Simulation summary

1. the aqueous cleavage of the Si-N bond of Si(CH3)2(NH2)-NHSiH3 (a cluster model of SiCN) by H2F3⁻, 3 further explicit waters, etchant at 1 mol/L, associative path: PBE0-D3(BJ)/SMD//B3LYP-D4 (remark: this method missed its lab check; probably overstates the barrier, as another protonated group would leave first; ωB97M-V's Si-N barriers are far below those from measured etch rates) Δ‡G at 25 °C (greatest increase from the reactants or any preceding local minimum) 48.9 kJ/mol, lg(k/s⁻¹) per bond from Eyring theory at 25 °C and c(etchant) = 1 mol/L 4.2
2. amorphous In-Ga-Zn oxide (In:Ga:Zn = 2:1:3), O atom (of a hydroxyl; neighbours Zn at 1.97 Å (which has 4 O), Zn at 1.97 Å (4 O), Zn at 2.10 Å (4 O); H at 0.986 Å; 0.99 Å from the defect) at interstitial H (charge +1; as a hydroxyl; nearest metals Zn at 2.4 Å, Zn at 2.5 Å, Zn at 2.6 Å, Ga at 2.9 Å and Zn at 3.2 Å), 1 eV broadening, energy scale calibrated to ZnO's measured peak: r²SCAN with a full core hole (remark: not checked against measurements; a learned potential made the glass; includes a lasting rearrangement of the glass) height of the only peak in the O K-edge absorption cross-section 1.59 Mb
3. otherwise Cl-covered Ge(001)-2×1, reaction BCl3(g) → BCl2* + Cl* (dissociative adsorption) at the two atoms of one dimer (bare Ge and bare Ge), 2.56 nm² cell: r²SCAN+rVV10 (remark: not checked against measurements) energy of adsorption before reaction, with negative values for bound states -0.56 eV, E_rxn (product vs. separated reactants) -1.22 eV
4. alpha-aluminium oxide, La–Cu complex (La(Al)–Cu(i)), charge 0, spin 1/2, about C1 symmetry, nucleus: Al with 5 O at 1.81 to 1.99 Å and 1 Cu at 2.17 Å, 2.17 Å from the atom with the most spin: hybrid DFT (HSE06) (remark: this charge is never the stable one) quadrupole coupling constant CQ(²⁷Al) -12.1 MHz, asymmetry parameter of the electric-field-gradient (EFG) tensor 0.48, local spin population from Voronoi analysis 0.196 electrons, s-projected spin magnetization within the atom's PAW sphere 0.058 electrons, local p-channel spin population (PAW-sphere projection) 0.061 electrons, Nd↑ − Nd↓ in the atom's PAW sphere 0.017 electrons
5. orthorhombic molybdenum mononitride [#62], Li in solid solution, rich limits set by the pure elements or spontaneous vacancies, ignoring other compounds: PBEsol on r²SCAN geometries (remark: not checked against measurements; the perfect host can distort, which makes this less sure; this route is in doubt) Mo-rich equilibrium activation enthalpy of interstitial diffusion, with its most stable site as the zero of energy 6.38 eV, N-rich equilibrium activation enthalpy of interstitial diffusion, with its most stable site as the zero of energy 7.45 eV
6. amorphous SiO2 on amorphous InGaZnO4, In atom (bonded to 4 O at 2.02 to 2.19 Å and 1 N at 2.28 Å; bonded to the added N; 0.1 Å into the amorphous InGaZnO4 from the interface) at an O vacancy with added N (charge +1; 0.3 Å into the amorphous InGaZnO4 from the interface) in a stack: HSE06 ΔSCF (remark: atoms' shifts narrowly missed their lab check; one small model of the interface; includes a wider rearrangement of the stack) indium 3d binding energy minus its average over the interior of the amorphous InGaZnO4 lacking the defect 0.49 eV
7. 4H-SiC(11-20) (rest of the surface covered with H), reaction SiH3CH3(g) → SiH2CH3* + H* (dissociative adsorption; SiH2CH3 goes to the C atom and H to the Si atom) at two bonded surface atoms (bare Si and bare C), 1.07 nm² cell: rev-vdW-DF2//r²SCAN+rVV10 (remark: r2SCAN+rVV10 missed its lab check on barriers) ΔE‡ relative to the adsorbed reactants 0.26 eV, ΔE‡ relative to separated reactants -0.31 eV, reverse activation barrier Ea,r 2.28 eV, effective activation barrier E_eff (maximum height of any state above any preceding state) 0.26 eV
8. (101) surface of α-cristobalite SiO2 with 4.9 Q³ silanols/nm², band of the antisymmetric Si-O stretch of OH bonded to Si (one mode per cell) at the reacting site after the step Si-O-H* + HfCl4 → Si-O-HfCl3* + HCl (earlier: SiCl4 binds at O-H and loses Cl as HCl, then H2O replaces the grafted group's Cl with OH, releasing HCl (three times)), 1.6 nm² cell: rev-vdW-DF2 (remark: the product may have lower forms) average length of the bonds undergoing the stretching vibration 1.633 Å
9. single Mo adatom on one layer of pseudomorphic Ru on W(110): transition-state theory on RPBE with PBEsol's prefactor (remark: not checked against measurements; the clean slab's structure differs between functionals; the added element's arrangement is assumed; the prefactor is assumed, and may be tenfold off) rate constant kex(25 °C) per path for exchange with a surface atom 5.2 s⁻¹, rate constant kex(100 °C) per path for exchange with a surface atom 1300 s⁻¹, rate constant kex(250 °C) per path for exchange with a surface atom 660000 s⁻¹, rate constant kex(400 °C) per path for exchange with a surface atom 2.1e+07 s⁻¹
10. elementary step SiCl4* → SiCl3* + Cl* on the Si-terminated (110) surface of Mo3Si at a preadsorbed Si coverage of 8.9 nm⁻², 1.35 nm² cell: rev-vdW-DF2 (remark: this method missed its lab check on clean surfaces' barriers; the clean surface's value is doubtful; it binds differently on the clean surface) transition-state destabilisation relative to the clean surface, both energies referenced to the gas (positive = less stable) 0.79 eV
11. indium(III) phosphide, Si–H complex (Si(In)–H(i)), charge +1, spin 1/2, about C3v symmetry, nucleus: In with 4 P at 2.54 to 2.55 Å, 2.55 Å from the atom with the most spin, mean of 3 alike: DD-PBE0 on HSE06 geometries (remark: this charge is never the stable one; the isotropic part lacks core polarization) isotropic part of the ¹¹⁵In hyperfine interaction -37.8 MHz, axial component of the ¹¹⁵In hyperfine tensor, (A∥ − a_iso)/2 -1.16 MHz
12. Nb(CH3)3Cl2/NbSi2(10-12) (Si termination, CH3 precoverage 6.5 nm⁻²), 1.53 nm² cell: rev-vdW-DF2 (remark: this method missed its lab check on clean surfaces; the surface itself rearranges; may include a further rebuilding of the surface; it binds differently on the clean surface) adsorption energy difference from the bare surface (positive if weaker) 1.18 eV
13. hydroxylated monoclinic HfO2(-111) slab carrying 2.3 bridging and 2.3 terminal OH groups per square nanometer, band of the bend of OH bonded to two Hf (the 2nd highest in wavenumber of 3 such; one mode per cell) at the reacting site after the step O-H* + HfCl4 → O-HfCl3* + HCl, 1.3 nm² cell: DFT-PBEsol (remark: not checked against measurements; the product may have lower forms) IR band intensity per simulation cell (electric field along the surface normal) 12 km/mol
14. In-doped antipolar orthorhombic Pbca HfO2 with 6.25% In on the cation sites and 1.56% charge-compensating O vacancies on the O sites, clamped to the polar phase's (111) plane at 0% biaxial strain, in its own lowest orientation, one quasi-random Hf30In2O63 cell: r²SCAN+rVV10 cell volume divided by the number of cation sites 33.07 Å^3, average biaxial film stress σf (compressive negative) 0.3 GPa
15. gas-phase dissociative electron attachment e⁻ + AlMe2(dmp) → AlMe(dmp) + CH3⁻, dmp: 3-dimethylaminopropyl: CCSD(T)//ωB97X-D3(BJ) (remark: not checked against measurements) thermodynamic threshold energy at 0 K 3.60 eV
16. WF6 over fluorinated m-ZrO2(001) (7.5 F_br per nm²), coverage 0.93 per nm², intact: r²SCAN+rVV10 surface deformation energy 1.59 eV, E(adsorbate in adsorbed geometry) − E(relaxed free adsorbate) 3.12 eV, adsorbate-surface interaction energy E_int at the adsorbed geometry -6.14 eV, nonlocal correlation contribution to the adsorption energy (dispersion) -0.51 eV
17. CH3OH(ads) → CH3(ads) + OH(ads) on Cp-precovered Mo(110) (2.3 (Cp) per nm²), 1.75 nm² cell: optB88-vdW//rev-vdW-DF2 (remark: the same calculation in rev-vdW-DF2 missed its lab check on clean surfaces' barriers; the clean surface's cell may differ in width) transition-state destabilisation relative to the clean surface, both energies referenced to the gas (positive = less stable) -0.02 eV
18. zircon-type ZrSiO4, Al–vacancy complex (Al(Si)–V(O)), charge 0, spin 1/2, about Cs symmetry: r²SCAN on HSE06 geometries N↑ − N↓ summed over all Al atoms 0.39 electrons, N↑ − N↓ summed over all O atoms 0.30 electrons, N↑ − N↓ summed over all Si atoms 0.01 electrons, N↑ − N↓ summed over all Zr atoms 0.30 electrons
19. B penetration into Rh(110), 1.6 B atoms/nm², from its most stable site on the surface to that up to 2.15 Å deep: RPBE on rescaled rev-vdW-DF2 geometries (remark: not checked against measurements) overall electronic energy barrier (w/o ZPVE) 0.60 eV
20. AlN(0001) surface with three F atoms per four surface Al atoms, surface F atom (bonded to Al, and to W of the adsorbate; level with the adsorbate-free surface's top heavy atom) beside intact adsorbed WF6, coverage 1.00 per nm²: PBEsol ΔSCF on r²SCAN+rVV10 geometries (remark: its lab check passed, but had no case like this; the slab has an unscreened polarization field; the slab's own field lowers the top's lines by roughly 0.55 eV against the substrate's; a bond of the surface opens) F 1s core-level binding energy (CLBE, from the surface's pre-adsorption vacuum level, aligned to one measured peak) 693.31 eV
21. amorphous InGaZnO4 quenched at 3 K/ps, O atom (neighbours Ga at 1.90 Å (which has 4 O), Ga at 2.02 Å (5 O), In at 2.03 Å (4 O), Zn at 2.36 Å (5 O)), defect-free, quenched sample 5, 1 eV broadening, energy scale calibrated to ZnO's measured peak: r²SCAN with half a core hole (remark: such values missed their lab check; a learned potential made the glass) O K-edge absorption threshold (taken at a cross-section of 0.25 Mb) 531.44 eV, center of gravity of the O K-edge absorption from 528 to 548 eV 538.94 eV, O K-edge XANES peak energy (peak 1 of 2) 535.6 eV, energy position of oxygen K-edge XANES peak 2 of 2 542.6 eV
22. substitutional C on an O site with added H near the amorphous HfO2/amorphous InGaZnO4 interface, 6.1 Å into the amorphous InGaZnO4 from interface 1: hybrid DFT (HSE06) (remark: one site in one model; includes a wider rearrangement of the stack; an unsure charge correction; its depth differs with its charge; not checked against measurements) binding energy of H relative to a free H atom (positive if bound), charge state +4 before and after binding 0.60 eV
23. amorphous Ta3N5, one triplet O2 molecule, at one cell's lowest site, centred 2.54 Å from the nearest atom of the undisturbed glass, closest contact O to Ta 2.36 Å: r²SCAN+rVV10 (remark: not checked against measurements; a learned potential made the glass; bonds of the glass change; the search can miss sites where the gas takes an electron or reacts; for the intact gas, which may also react with the glass; the gas is partly an ion, which semilocal DFT favours; some of the gas's spin passes to the glass) solution energy E_sol (gas-phase reference, negative = bound) 0.56 eV, zero-point vibrational energy (ZPVE) correction to the solution energy 0.05 eV
24. cubic Sc2O3 [Ia-3], Na on Sc's site, on the 8a site with 6 O neighbours at a mean 2.12 Å: DD-RSH-CAM (remark: this charge state isn't settled) shortest Na–O bond length, q = +4 2.10 Å, magnitude of the Na displacement from its lattice site for defect charge +4 0.77 Å